r2SCAN meta-GGA predicts that the (110) surface of TiPdZn2 [F-43m] (8.6 Å film) has a density of states N(E) averaged over approximately E$_F$ ± 0.2 eV of 0.541 states/eV per atom.